With HSE06 on r²SCAN geometries, we obtain for an O atom (bonded to 3 Ga; 3.96 Å from the defect) at an O vacancy (charge +2; the missing O was bonded to 2 Ga and 2 Zn; nearest metals Ga at 2.1 Å, Zn at 2.2 Å, Ga at 2.4 Å, Ga at 3.5 Å and Zn at 3.5 Å) in a-GaZnO (Ga:Zn = 2:1) (remark: such values missed their lab check; a learned potential made the glass; includes a lasting rearrangement of the glass) a ¹⁷O QCC (C_Q) of 5.33 MHz.
With HSE06 on r²SCAN geometries, we obtain for an O atom (bonded to 2 In and 2 Zn; 3.01 Å from the defect) at an O vacancy with one H 2.7 Å away (charge -1; as H on metal; the missing O was bonded to 1 In and 3 Zn; the metals nearest to the vacant site are Zn at 1.6 Å, Zn at 1.8 Å, In at 2.0 Å, Zn at 2.2 Å and Zn at 3.1 Å) in amorphous In-Ga-Zn-O (In:Ga:Zn = 5:1:6) (remark: such values missed their lab check; a learned potential made the glass; it may ionize in a larger cell; metals trap two of the electrons, and in HSE06 such forms are almost never as stable as charge +1) a ¹⁷O QCC (C_Q) of 2.28 MHz.
Calculations on an O atom (bonded to 2 In and 1 Ga; 2.93 Å from the defect) at an O vacancy holding one H (charge -1; as H on metal; the missing O was bonded to 2 In and 2 Ga; nearest metals In at 1.9 Å, Ga at 1.9 Å, Ga at 2.1 Å, In at 2.6 Å and Ga at 3.5 Å) in a-InGaO (In:Ga = 2:1) with LAK on r²SCAN geometries (remark: such values missed their lab check; a learned potential made the glass; metals trap two of the electrons, and in HSE06 such forms are almost never as stable as charge +1) yield a ¹⁷O QCC (C_Q) of 4.42 MHz.
With r²SCAN, we obtain for an O atom (bonded to 4 In; to 3 In without the defect; 2.83 Å from the defect) at an O vacancy (charge 0; the missing O was bonded to 3 In and 1 Ga; nearest metals In at 1.5 Å, In at 2.4 Å, Ga at 2.5 Å, In at 2.6 Å and In at 2.8 Å) in amorphous In-Ga oxide (In:Ga = 3:1) (remark: such values missed their lab check; a learned potential made the glass; it may ionize in a larger cell; includes a lasting rearrangement of the glass) a ¹⁷O QCC (C_Q) of 2.44 MHz and an electric field gradient asymmetry parameter of 0.67.